First-principles data

## TiTa2AlC2 (titanium tantalum aluminum carbide) (No. 194), Sn on the Al site, 1-in-8 replacement
HSE06 results
N(E) within ~0.4 eV of E_F: 0.240 states/eV per atom

## MnCo3Ga4 (P4/mmm), (110) surface, 5.9 Å film
PBEsol results
remark: doubtful: the cells may be in different spin or electronic states, so their differences needn't come from the stated change
E_vac − E_F: 4.8 eV

## PtPd3Ni4Si8 (platinum palladium nickel silicide) (No. 6)
r2SCAN results
a: 5.382 Å
cell length b: 6.781 Å
cell parameter along the c axis: 5.851 Å

## B2 PdCu (No. 221)
OFR2 results
N(E) within ~0.4 eV of E_F: 1.079 states/eV per atom

## SnSi3CGe3 (No. 25), neutral antisite Ge on the Sn sublattice, supercell of 32 atoms
GFN1-xTB (tight binding) results
N(E) within ~0.4 eV of E_F: 0.131 states/eV per atom

## intermetallic In8Sn (No. 139)
r2SCAN results
a: 9.693 Å
cell parameter along the c axis: 5.079 Å
theoretical density: 7.218 g/cc
mean nearest-neighbor separation: 3.224 Å
shortest interatomic distance d_min: 3.217 Å

## Ru2Nb2C3 (ruthenium niobium carbide) (No. 2)
HSEsol results
N(E) within ~0.4 eV of E_F: 0.290 states/eV per atom

## MoSeTe (Imm2), sheet, 1 layer
LDA results
valence band maximum below the vacuum level: 5.3 eV

## γ-TiAl (P4/mmm), Ge substituting for Al, 1 in 16
TM results
N(E) within ~0.4 eV of E_F: 0.850 states/eV per atom

## YZn3, (001) film, about 10 Å thick, with Cd for the outermost Zn
optB88-vdW results
remark: doubtful
N(E) within ~0.2 eV of E_F: 0.538 states/eV per atom

## intermetallic MgCo3Al2, (110) film, about 8 Å thick, with gallium in place of the outermost aluminum
HSE06 results
magnetic moment: 0.7 μ_B/atom

## HfTa2SnSe8 (hafnium tantalum tin selenide) (No. 10), neutral missing Ta atom, 36-atom supercell, elemental reference states
HSE06+D3(BJ) results
remark: doubtful: it includes the strain energy of another functional's geometry
energy of formation: 4.1 eV

## InGaAs2 (Amm2), (110) surface, 8.7 Å film
PBEsol results
surface energy γ: 0.5 J/m²

## CoIn2 (I4/mcm), (101) surface, 10.5 Å film
TASK results
E_vac − E_F: 4.1 eV

## intermetallic Pt6Ni5Al (No. 12)
HSE06 results
remark: doubtful: it includes the strain energy of another functional's geometry
formation energy per atom: -0.5 eV per atom

## intermetallic Zr2AuAl2 (No. 12)
PBEsol results
bulk modulus K: 127 GPa